r2SCAN + Landauer transport gives the asymmetric 61.9° grain boundary (1 -5 5)/(-7 -1 1) (Σ17) in fcc Rh (remark: this method missed its lab check) an AR of 0.335 fΩ m², a mean probability of electron backscattering into the (1 -5 5) grain for incidence from that grain of 43.2 %, a mean probability of electron backscattering into the (-7 -1 1) grain for incidence from that grain of 44.6 % and an areal Landauer conductance of 1.310 ×10¹⁵ S/m². LAK + Landauer transport gives the (21-32) twin boundary of HCP Ru (remark: the same calculation in r2SCAN missed its lab check) an AR of 0.754 fΩ m², an average reflection probability R of 54.7 % and an areal Landauer conductance of 0.7258 ×10¹⁵ S/m². PBEsol + SOC + Landauer transport gives the bcc W(110) / 3.5 S atoms per nm² / bcc W(110) junction (listed from the bottom up, close-packed rows parallel) (remark: the same calculation in r2SCAN missed its lab check on sharp joins of pure metals; an idealized interface) an AR of 0.707 fΩ m², an average reflection probability R of 34.5 % and an areal Landauer conductance of 0.4888 ×10¹⁵ S/m². r2SCAN + Landauer transport predicts that the Σ55 (9-52)[11-2] symmetric tilt grain boundary in fcc Al (remark: this method missed its lab check) has an AR of 0.343 fΩ m², an average reflection probability R of 32.6 % and an areal Landauer conductance of 0.9496 ×10¹⁵ S/m².